Simulation summary

At the transition-state theory on r2SCAN+rVV10 level, H2 adsorbed on TiN(111) whose next N layer is entirely O, with one O in three carrying H, and with the surface product of O-H* + MoOCl4 → O-MoOCl3* + HCl (surface cell area 0.93 nm², p = 10 Pa) (remark: not checked against measurements; the precursor's own reaction is doubtful) shows a log10 of the equilibrium fractional coverage by the intact molecule at 250 °C, ignoring reactions of -7.6.

According to transition-state theory on rev-vdW-DF2//r2SCAN+rVV10, bis(cyclopentadienyl)cobalt adsorbed on a full inhibitor layer of (dimethylamino)trimethylsilane (bound by SiMe3(NMe2) → SiC5H14N* + ½ H2; 1.9 per nm²) on clean ruthenium (0001) surface (surface cell area 1.57 nm², p = 10 Pa) (remark: not checked against measurements; with estimated vibrations) has a log10 of the equilibrium fractional coverage by the intact molecule at 250 °C, ignoring reactions of -7.9.

According to transition-state theory on r2SCAN+rVV10, tetrakis(dimethylamido)hafnium adsorbed on a full inhibitor layer of aniline (bound by aniline → C6H6N* + ½ H2; 2.7 per nm²), less one molecule per cell, on clean tungsten (110) surface (surface cell area 1.48 nm², p = 10 Pa) (remark: not checked against measurements; with estimated vibrations) has a log10 of the equilibrium fractional coverage by the intact molecule at 250 °C, ignoring reactions of -5.7.

At the transition-state theory on HSE06-D3(BJ)//r2SCAN+rVV10 level, Mo(C6H6)2 adsorbed on wurtzite-structure (B4) CoO(0001) with 5.7 bridging OH per nm², standing in for the native oxide of cobalt (surface cell area 1.40 nm², p = 10 Pa) (remark: not checked against measurements; a structure isn't fully relaxed) shows a log10 of the equilibrium fractional coverage by the intact molecule at 250 °C, ignoring reactions of -5.9.

According to transition-state theory on ωB97M-V//r2SCAN+rVV10, trimethylindium adsorbed on a full inhibitor layer of aniline (bound by aniline + OH* → C6H6N* + H2O; 4.2 per nm²), less one molecule per cell, on amorphous HfO2 surface with an OH density of 6.7 nm⁻² (surface cell area 1.19 nm², p = 10 Pa) (remark: not checked against measurements; one patch of a glass that a learned potential made; with estimated vibrations) has a log10 of the equilibrium fractional coverage by the intact molecule at 250 °C, ignoring reactions of -4.7.

According to transition-state theory on optB88-vdW//r2SCAN+rVV10, MoCl5 adsorbed on a full inhibitor layer of phenylphosphonic acid (bound by PhPO3H2 + OH* → PC6H6O3* + H2O; 3.6 per nm²), less one molecule per cell, on amorphous Al2O3 surface with an OH density of 7.2 nm⁻² (surface cell area 1.11 nm², p = 10 Pa) (remark: not checked against measurements; one patch of a glass that a learned potential made; the reference layer relaxed to a lower form; the slab has a lower form; with estimated vibrations) has a log10 of the equilibrium fractional coverage by the intact molecule at 400 °C, ignoring reactions of -6.2.

At the transition-state theory on HSE06-D3(BJ)//r2SCAN+rVV10 level, H2 adsorbed on amorphous SiO2 with 4.1 OH per nm², carrying the product of O-H* + WCl5 → O-WCl4* + HCl (1.45 nm² cell, gas at 10 Pa) (remark: not checked against measurements; one patch of a glass that a learned potential made; the precursor's own reaction is doubtful; the slab has a lower form) shows a log10 of the equilibrium fractional coverage by the intact molecule at 250 °C, ignoring reactions of -7.3.

According to transition-state theory on r2SCAN+rVV10, bis(2,4-dimethylpentadienyl)ruthenium adsorbed on bare Cu(111) (1.48 nm² cell, gas at 10 Pa) has a log10 of the equilibrium fractional coverage by the intact molecule at 250 °C, ignoring reactions of -2.4.

According to transition-state theory on ωB97M-V//r2SCAN+rVV10, tetrakis(dimethylamido)hafnium adsorbed on a full inhibitor layer of pinacolborane (bound by HBpin + H* → BC6H12O2* + H2; 1.7 per nm²) on a-Si3N4 surface bearing 4.3 NH2 groups and 4.3 NH groups per nm² (surface cell area 1.16 nm², p = 10 Pa) (remark: not checked against measurements; one patch of a glass that a learned potential made; the slab has a lower form; with estimated vibrations) has a log10 of the equilibrium fractional coverage by the intact molecule at 250 °C, ignoring reactions of -6.6.

According to transition-state theory on rev-vdW-DF2//r2SCAN+rVV10, aniline adsorbed on θ-phase TaN(0001) capped by one monolayer of NH in the next N positions (surface cell area 0.89 nm², p = 10 Pa) (remark: not checked against measurements; a structure isn't fully relaxed; its electronic state is in doubt) has a log10 of the equilibrium fractional coverage by the intact molecule at 250 °C, ignoring reactions of -8.3.

According to transition-state theory on rev-vdW-DF2//r2SCAN+rVV10, tricarbonyl(trimethylenemethane)ruthenium adsorbed on a full inhibitor layer of butylphosphonic acid (bound by BuPO3H2 + OH* → PC4H10O3* + H2O; 3.4 per nm²), less one molecule per cell, on amorphous MoO3 with 4.1 OH per nm² (a model of molybdenum's native oxide) (1.46 nm² cell, gas at 10 Pa) (remark: not checked against measurements; a structure isn't fully relaxed; one patch of a glass that a learned potential made; the reference layer relaxed to a lower form; with estimated vibrations) has a log10 of the equilibrium fractional coverage by the intact molecule at 250 °C, ignoring reactions of -9.2.

At the transition-state theory on optB88-vdW//r2SCAN+rVV10 level, tricarbonyl(trimethylenemethane)ruthenium adsorbed on Si0.5Ge0.5(100) with Si-OH and Ge-H on every dimer, zigzagging between the two sides of the row (surface cell area 1.22 nm², p = 10 Pa) (remark: not checked against measurements; one random arrangement of the alloy) shows a log10 of the equilibrium fractional coverage by the intact molecule at 250 °C, ignoring reactions of -7.4.

At the transition-state theory on rev-vdW-DF2//r2SCAN+rVV10 level, H2 adsorbed on Cu2O(100) with 5.6 bridging OH per nm² (a model of copper's native oxide), carrying the product of O-H* + Ru(EtCp)(NC4H4) → O-Ru(EtCp)* + pyrrole (surface cell area 1.43 nm², p = 10 Pa) (remark: not checked against measurements; the precursor's own reaction is doubtful) shows a log10 of the equilibrium fractional coverage by the intact molecule at 250 °C, ignoring reactions of -7.9.

According to transition-state theory on rev-vdW-DF2//r2SCAN+rVV10, HfCl4 adsorbed on a full inhibitor layer of butylphosphonic acid (bound by BuPO3H2 + OH* → PC4H10O3* + H2O; 1.4 per nm²) on amorphous WO3 with 4.1 OH per nm² (a model of tungsten's native oxide) (1.46 nm² cell, gas at 10 Pa) (remark: not checked against measurements; one patch of a glass that a learned potential made; the adsorbed precursor has a lower state, perhaps behind a barrier; with estimated vibrations) has a log10 of the equilibrium fractional coverage by the intact molecule at 250 °C, ignoring reactions of -4.6.